At the PET-OMat-S (machine-learned potential) level, RbMg4P2Bi (space group P4/mmm) shows a K_0 of 25 GPa.